First-principles data

(101) surface of α-cristobalite SiO₂ with a single-silanol density of 4.9 nm⁻², surface O atom (bonded to H and Si, and to Mg of the adsorbate; level with the adsorbate-free surface's top heavy atom; one of 2 alike) beside the adsorbed product of the step O-Mg(C5H5)* + O3 → O-Mg(C5H5O3)* (earlier: MgCp2 binds at O-H and loses Cp as CpH), adsorption density 0.61 nm⁻² / r²SCAN+rVV10 (remark: the product may have lower forms) / O–H bond length 0.96 Å / O–Si bond length 1.64 Å / oxygen–magnesium bond distance to the adsorbate 2.33 Å
gaseous SiH3(SH), name: (sulfanyl)silane / binary-encounter-Bethe (BEB) theory on G0W0 levels//ωB97X-D3(BJ) (remark: this method missed its lab check) / maximum total electron-impact ionization cross section 8.82 Å²
diamond cubic Si (space group Fd-3m), Sb on Si's site next to Te on Si's site, charge 0, spin 1/2, about C3v symmetry / r²SCAN on HSE06 geometries (remark: the cell is far too small for this state) / total antimony spin population 0.01 electrons / total silicon spin population 0.97 electrons / total tellurium spin population 0.02 electrons
a-HfO₂ with 6.7 surface OH sites per nm², band of the bend of OH bonded to two Hf (the highest in wavenumber of 7 such; one mode per cell) at the reacting site after the step O-HfCl3* + H2O → O-HfCl2(OH)* + HCl (earlier: HfCl4 binds at O-H and loses Cl as HCl), computational cell 1.2 nm² in area / r²SCAN+rVV10 (remark: not checked against measurements; one small patch, and a learned potential made the glass; the product may have lower forms) / infrared intensity per cell for polarization perpendicular to the surface 3.3 km/mol
formation of Rh(acac)* and CH₃C(O)CHC(CH₂)O* from the adsorbed acetylacetonato complex Rh(CH₃C(O)CHC(CH₂)O)(acac) on Rh(100), acac: acetylacetonate / harmonic transition-state theory on r²SCAN+rVV10//rev-vdW-DF2 (remark: the same calculation in rev-vdW-DF2 missed its lab check on barriers; DFT didn't follow the whole path) / log10 of the forward rate coefficient in s⁻¹ at 200 °C 0.4 / log10 of the forward rate coefficient in s⁻¹ at 300 °C 2.7 / log10 of the forward rate coefficient in s⁻¹ at 400 °C 4.4 / log10 k_b (s⁻¹ per site, unit coverages) at 300 °C -0.1
a free-standing (101) film of 6 cation layers cut from tetragonal (P42/nmc) ZrO2, indexed on a 3.6 × 3.6 × 5.2 Å cell, with 2 H2O taken up on each face, doped with 1 Al for Zr and 1 interstitial H per 45 Å² cell, dopants in the outermost cation layer / r²SCAN+rVV10 (remark: not checked against measurements) / mean bond-vector displacement upon doping in cation plane 1 from the face nearest the dopants 0.43 Å / mean bond-vector displacement upon doping in cation plane 2 from the face nearest the dopants 0.09 Å / mean bond-vector displacement upon doping in cation plane 3 from the face nearest the dopants 0.02 Å / mean bond-vector displacement upon doping in cation plane 4 from the face nearest the dopants 0.01 Å / mean bond-vector displacement upon doping in cation plane 5 from the face nearest the dopants 0.01 Å / mean bond-vector displacement upon doping in cation plane 6 from the face nearest the dopants 0.01 Å
gallium zinc oxide (amorphous, 5 Ga per 1 Zn), O atom (bonded to 3 Ga; 2.79 Å from the defect) at an O vacancy holding two H (charge 0; as two H on metals; the missing O was bonded to 3 Ga; nearest metals Ga at 1.9 Å, Ga at 2.1 Å, Ga at 2.6 Å, Ga at 3.0 Å and Ga at 3.4 Å) / DFT (r2SCAN) (remark: such values missed their lab check; a learned potential made the glass) / NQCC C_Q for ¹⁷O 4.83 MHz / electric field gradient asymmetry parameter 0.62
polar orthorhombic (Pca21) Hf0.5Zr0.5O2 with Ta on 12.5% of the cation sites and N on 6.25% of the anion sites, stress-free, one quasi-random Hf14Zr14Ta4O60N4 cell, uniform polarization reversal with the polar and spacer layers swapping roles / HSE06 on r²SCAN+rVV10 geometries (remark: another path to the same state is lower) / calculated bandgap (at the transition state) 4.52 eV
SiO2 on 4H-SiC(1-100), C atom (bonded to 4 Si at 1.86 to 2.03 Å; 2.9 Å from the defect's centre; 1.0 Å into the 4H-SiC from the interface) at interstitial H (charge -1; 1.2 Å into the amorphous SiO2 from the interface) in a stack / hybrid DFT (HSE06) (remark: one small model of the interface; its carriers may lie in a trap of the stack's own; atoms move off their sites; the H stays a proton, with its electrons on the stack's own atoms) / ground-state C partial charge from intrinsic atomic orbitals -1.12 e
zircon (ZrSiO₄), oxygen divacancy (v(O)–v(O)), q = -1, S = 1/2, approximately C2 symmetry / DD-PBE0 on HSE06 geometries (remark: this charge is never the stable one) / total oxygen spin population 0.20 electrons / total silicon spin population 0.03 electrons / total zirconium spin population 0.77 electrons
zinc-blende InP (space group F-43m), As on In's site, charge +1, spin 1/2, about Td symmetry, nucleus: P with 1 As at 2.47 Å and 3 In at 2.60 Å, with the most spin, mean of 4 alike / hybrid DFT (HSE06) / net spin within the atom's Voronoi cell 0.177 electrons / s-projected spin magnetization within the atom's PAW sphere 0.013 electrons / p-orbital spin population in the atom's PAW sphere 0.088 electrons
Zn- and Mo-codoped o-ZrO₂ (Pca2₁), Zn at 6.25% and Mo at 6.25% of the cation sublattice, zero pressure, one Zr₂₈Zn₂Mo₂O₆₄ SQS / r²SCAN+rVV10 / average Bader charge of Zn 1.41 e / average Bader charge of Zr 2.69 e / average Bader charge of Mo 2.85 e / average Bader charge of O -1.31 e
bixbyite In₂O₃, zinc-zinc pair (Zn(In)–Zn(In)), charge -1, spin 1/2, on the In site with 6 O at a mean 2.18 Å and the In site with 6 O at a mean 2.19 Å, about C1 symmetry, nucleus: In with 6 O at 2.14 to 2.21 Å, 3.97 Å from the atom with the most spin / r²SCAN on HSE06 geometries (remark: this charge is never the stable one; the isotropic part lacks core polarization) / Fermi contact hyperfine parameter a of ¹¹⁵In -48.4 MHz / ¹¹⁵In dipolar hyperfine coupling T (A∥ = A_iso + 2T) 0.94 MHz
reorganized form of the bare monoclinic ZrO₂ (001) facet after HBr adsorption to a coverage of 11.2 nm⁻², periodic surface cell, 1.07 nm² in area / r²SCAN+rVV10 (remark: a rebuilt layer, which a real surface needn't reach) / ⟨q_Bader⟩ before modification, surface O sites taking up 1 added H -1.27 e / avg. Bader partial charge, surface O carrying 1 added H, after modification -1.31 e / average initial length of the O–Zr back bonds left unbroken by the modification, for surface O atoms that bond to 1 added H 2.021 Å / mean bond distance from surface O carrying 1 added H to its back-bonded Zr neighbors, intact bonds, after modification 2.135 Å
a single N adatom on bare α-Al2O3(0001) / r²SCAN+rVV10 / shortest distance to an O atom at the transition state of the lowest-barrier hop 3.03 Å / perpendicular height at the transition state for the most favourable hop, referenced to the clean surface's highest atom 2.51 Å / Bader charge at the transition state of the lowest-barrier hop -0.02 e / adatom local spin magnetic moment, magnitude, by Hirshfeld analysis at the saddle of the minimum-barrier hop 2.90 μB
AlH(CH3)2 adsorbed on Al-terminated RuAl(100) precovered with 3.1 (Cp) per nm², 1.61 nm² cell / rev-vdW-DF2 (remark: this method missed its lab check on clean surfaces; an adsorbed state may be short-lived) / adsorption energy ΔE_ads (exothermic negative) -1.00 eV